DFT results

[transition-state theory on ωB97M-V//r2SCAN+rVV10] α-cristobalite SiO2(101) surface with a single-silanol density of 4.9 nm⁻², reaction O-Co(iPr-amd)* + H2S → O-Co(SH)* + HiPr-amd (co-reactant's ligand exchange; following O-H* + Co(iPr-amd)2 → O-Co(iPr-amd)* + HiPr-amd; the grafted Co is bonded to one O and one OH of the surface; iPr-amd = N,N'-diisopropylacetamidinato), 1.63 nm² cell (remark: r2SCAN+rVV10 missed its lab check on barriers; the products lie above the transition state; the reference surface isn't in its lowest form; the reference surface relaxed to a lower form): log10 of the rate of crossing the barrier in s⁻¹ (from the gas at 1 Torr, per free site, 100 °C) = 4.5, log10 of the rate of crossing the barrier in s⁻¹ (from the gas at 1 Torr, per free site, 200 °C) = 3.9, log10 of the rate of crossing the barrier in s⁻¹ (from the gas at 1 Torr, per free site, 300 °C) = 3.5, log10 of the rate of crossing the barrier in s⁻¹ (from the gas at 1 Torr, per free site, 400 °C) = 3.2, log10 of the rate constant of crossing the barrier in s⁻¹ (from the adsorbed state, 100 °C) = 9.7, log10 of the rate constant of crossing the barrier in s⁻¹ (from the adsorbed state, 200 °C) = 10.1